Compound, Symmetry, Theory, Result
BaMgZn2Ge2, P-3m1, r2SCAN meta-GGA, elastic constant C11 123 GPa; elastic constant C12 40.6 GPa; elastic constant C13 30.0 GPa; elastic constant C33 73.7 GPa; elastic constant C44 28.2 GPa; elastic constant C14 21.4 GPa
monoclinic NdAl3(BO3)4, C2/c, r2SCAN meta-GGA, elastic constant C44 72.8 GPa; elastic constant C55 106 GPa; elastic constant C66 109 GPa; elastic constant C15 27.3 GPa; elastic constant C25 48.6 GPa; elastic constant C35 37.3 GPa
Sr5Ge2Sb, I4/mcm, r2SCAN meta-GGA, elastic constant C11 74.5 GPa; elastic constant C12 17.0 GPa; elastic constant C13 20.1 GPa; elastic constant C33 51.6 GPa; elastic constant C44 28.0 GPa; elastic constant C66 29.5 GPa
Y4AuPSe2, P2/m, r2SCAN meta-GGA, elastic constant C11 125 GPa; elastic constant C12 43.0 GPa; elastic constant C13 62.2 GPa; elastic constant C22 137 GPa; elastic constant C23 60.1 GPa; elastic constant C33 111 GPa
LaZrTa3O11, C2, r2SCAN meta-GGA, elastic constant C11 206 GPa; elastic constant C12 156 GPa; elastic constant C13 116 GPa; elastic constant C22 229 GPa; elastic constant C23 114 GPa; elastic constant C33 376 GPa
WP5O15, P21/m, r²SCAN+U+rVV10, elastic constant C44 17.0 GPa; elastic constant C55 17.8 GPa; elastic constant C66 26.1 GPa; elastic constant C15 -9.1 GPa; elastic constant C25 -2.2 GPa; elastic constant C35 11.1 GPa
Cu2BeGeTe4, I-4, r²SCAN+rVV10, elastic constant C16 0.1 GPa
AgGa5Se8, C2, r2SCAN meta-GGA, elastic constant C46 -0.2 GPa